First-principles data

Al3PAs2 (space group I-4m2)
functional: PBEsol
volume: 22.1 Å³/atom

IrPtNiAl3 (space group P4mm)
functional: SevenNet-l3i5 (machine-learned potential)
volume: 13.6 Å³/atom